{"compound": "orthorhombic TiNbMo₅", "space_group": "Fmm2", "system": "(1 0 0) slab, slab thickness = 7.9 Å", "method": "r²SCAN+SOC", "electron work function [eV]": 3.80}
{"compound": "tetragonal Au₃Ag₂", "space_group": "P4/m", "system": "(1 1 0) slab, slab thickness = 13.5 Å", "method": "DFT-PBEsol", "electron work function [eV]": 4.65}
{"compound": "tetragonal Ti₅Rh₄Pt", "space_group": "P4/mmm", "system": "(1 1 0) slab, slab thickness = 6.1 Å", "method": "DFT-r2SCAN", "electron work function [eV]": 4.37}
{"compound": "orthorhombic Zr₂IrPtSi₂", "space_group": "Pmn2₁", "system": "(1 0 0) slab, slab thickness = 3.9 Å", "method": "DFT-PBEsol", "electron work function [eV]": 4.33}
{"compound": "hexagonal AuAg", "space_group": "P6̄m2", "system": "(112̄0) slab, slab thickness = 7.1 Å", "method": "r²SCAN+rVV10", "electron work function [eV]": 4.74}
{"compound": "Y₄RuCu₃", "system": "(110) thin film, with a thickness of about 7 Å", "method": "DFT-PBEsol", "electron work function [eV]": 3.44}
{"compound": "rhombohedral Pt₆Ga₈Ge", "space_group": "R3̄", "system": "(0001) slab, slab thickness = 10.5 Å", "method": "r²SCAN+SOC", "electron work function [eV]": 4.28}
{"compound": "Ti3Rh2Pd", "space_group": "P4/mmm", "system": "(110) surface, 6.1 Å film", "method": "DFT-HSE06", "electron work function [eV]": 4.17}